Task: estimate the DFT (PBEsol) result for the PtCu4 (001) surface [No. 87] (t_film = 3.7 Å).
Answer: surface energy σ 1.90 J/m^2

Q: What does MEAM (force field) give for the (10-11) surface of CoPt4 [R-3m] (7.1 Å film)?
A: The surface energy σ is 2.17 J/m^2.

Q: What does SevenNet-0 (machine-learned potential) give for the rocksalt zirconium(III) nitride (001) surface (t_film = 15.9 Å)?
A: The surface energy σ is 1.11 J/m^2.

Q: What does hybrid DFT (HSE06) give for the (001) surface of YRe4Si2 [P42/mnm] (6.2 Å film) (remark: doubtful: it includes the strain energy of another functional's geometry)?
A: The surface energy σ is 3.17 J/m^2.

Q: What does MACE-MPA-0 (machine-learned potential) give for the (101) surface of Zr2Nb2Pd [I4/mmm] (9.8 Å film)?
A: The surface energy σ is 2.00 J/m^2.

Q: What does r2SCAN-L give for the PtSn2 (100) surface [No. 14] (t_film = 12.1 Å) (remark: doubtful: it includes the strain energy of another functional's geometry)?
A: The surface energy σ is 0.81 J/m^2.

Task: estimate the HISS result for the LiYCu2P2 (10-10) surface [No. 164] (t_film = 3.4 Å) (remark: doubtful: it includes the strain energy of another functional's geometry).
Answer: surface energy σ 1.51 J/m^2

Task: estimate the PET-OMat-S (machine-learned potential) result for the Cd4SnS3Te2 (11-20) surface [No. 160] (t_film = 4.1 Å) (remark: doubtful: the cells may differ in a second way, such as a distortion that only some of them made, so their differences needn't come from the stated change).
Answer: surface energy σ 0.03 J/m^2

Q: What does HISS give for the Ta2NbMo3 (110) surface [No. 123] (t_film = 6.8 Å) (remark: doubtful: it includes the strain energy of another functional's geometry)?
A: The surface energy σ is 3.23 J/m^2.

Q: What does hybrid DFT (HSE06) give for the GaGe2Bi (110) surface [No. 122] (t_film = 6.4 Å) (remark: doubtful: it includes the strain energy of another functional's geometry)?
A: The surface energy σ is 0.60 J/m^2.

Q: What does MACE-MPA-0 (machine-learned potential) give for the (100) surface plane of Mg2Si (dimagnesium silicide) [No. 129] (t_film = 10.3 Å)?
A: The surface energy σ is 0.67 J/m^2.

Task: estimate the vdW-DF2 result for the Pt3AgCu8 (001) surface [No. 12] (t_film = 19.2 Å) (remark: doubtful: it includes the strain energy of another functional's geometry).
Answer: surface energy σ 0.84 J/m^2